Calculated properties

crystal  symmetry  system  theory  result  measured
MnIrCoAl  P4<sub>2</sub>/mmc  -  HSE  DOS within ~0.4 eV of E<sub>F</sub> 0.468 states/eV per atom; spin polarization ratio near the Fermi energy -26.25 %; largest atomic spin magnetic moment 3.825 μ_B  -
Zr<sub>2</sub>NbSnS<sub>8</sub>  P2/m  -  LDA (VWN)  DOS within ~0.4 eV of E<sub>F</sub> 0.282 states/eV per atom  -
HfVSn<sub>2</sub>S<sub>8</sub>  P3m1  -  DFT-LDA  DOS within ~0.4 eV of E<sub>F</sub> 0.258 states/eV per atom; spin polarization ratio near the Fermi energy 72.62 %; largest atomic spin magnetic moment 1.081 μ_B  -
Bi<sub>5</sub>GeS<sub>5</sub>  C2/m  -  LDA (VWN)  DOS within ~0.4 eV of E<sub>F</sub> 0.379 states/eV per atom  -
HfMn<sub>2</sub>AsP  P4/mmm  -  vdW-DF3-opt1  DOS within ~0.4 eV of E<sub>F</sub> 0.804 states/eV per atom  -
Ba<sub>3</sub>Sr<sub>2</sub>CaPd<sub>3</sub>Ag<sub>3</sub>  C2  +1% (100) biaxial strain  GGA-PBEsol  DOS within ~0.4 eV of E<sub>F</sub> 0.511 states/eV per atom; strain energy per atom 1.192 meV per atom; mean in-plane stress σ<sub>∥</sub> (positive = tensile) 0.632 GPa  -
HfZr<sub>3</sub>Co<sub>4</sub>Pd<sub>4</sub>In<sub>4</sub>  P-43m  -  DFT-LDA  DOS within ~0.4 eV of E<sub>F</sub> 0.809 states/eV per atom; spin polarization ratio near the Fermi energy -9.36 %; largest atomic spin magnetic moment 0.590 μ_B  -
KLa2MnO5  Immm  spins parallel  GGA-PBEsol  DOS within ~0.4 eV of E<sub>F</sub> 0.195 states/eV per atom; spin polarization ratio near the Fermi energy 83.54 %; largest atomic spin magnetic moment 3.164 μ_B  -
Nb2W2CN2  C2  Imm2 order  r2SCAN+SOC  DOS within ~0.4 eV of E<sub>F</sub> 0.357 states/eV per atom  -
iron  Fm-3m  ferromagnetic alignment  GGA-PBEsol  DOS within ~0.4 eV of E<sub>F</sub> 1.650 states/eV per atom; largest atomic spin magnetic moment 0.000 μ_B  Fe (γ (fcc), Fm-3m): ordered moment = 0.7 μB (for Fe, approximate, metastable γ-Fe at low temperature)
Nb<sub>4</sub>WCr<sub>3</sub>N<sub>4</sub>  Amm2  uniaxial [100] strain of -0.5%  GGA-PBEsol  DOS within ~0.4 eV of E<sub>F</sub> 0.373 states/eV per atom; strain energy per atom 0.440 meV per atom; uniaxial stress (tension positive) -2.311 GPa  -
Nb<sub>2</sub>Fe<sub>3</sub>Co  P6<sub>3</sub>/mmc  -  GGA-PBEsol  DOS within ~0.4 eV of E<sub>F</sub> 1.305 states/eV per atom; spin polarization ratio near the Fermi energy 7.40 %; largest atomic spin magnetic moment 0.959 μ_B; magnetocrystalline anisotropy energy E<sub>MCA</sub> (positive favors an easy axis) 0.012 meV per atom; K<sub>u</sub> 0.152 MJ/m³; orbital moment of the most magnetic element 0.026 μ_B  -
Pt<sub>5</sub>Ge  C2/m  -  MS-PBEl  DOS within ~0.4 eV of E<sub>F</sub> 0.788 states/eV per atom  -
IrGa<sub>2</sub>O<sub>6</sub>  Pnnm  -  MS0  DOS within ~0.4 eV of E<sub>F</sub> 0.461 states/eV per atom  -
PtPdV<sub>6</sub>Si<sub>4</sub>  Pm  uniaxial [010] strain of -2%  HSE  DOS within ~0.4 eV of E<sub>F</sub> 0.425 states/eV per atom; strain energy per atom 2.465 meV per atom; uniaxial stress (tension positive) -2.622 GPa  -
Rh5Fe  P4/mmm  -  rMS-RPBEl  DOS within ~0.4 eV of E<sub>F</sub> 1.230 states/eV per atom; largest atomic spin magnetic moment 2.787 μ_B  -